GGA-PBEsol run on Li5Cl4Br (Immm), at 2.5 GPa finished: theoretical band gap = 5.8 eV
r2SCAN meta-GGA run on Cu₅NiSn₂ (Pmm2), +0.8% [010] uniaxial strain finished: theoretical band gap = 0.0 eV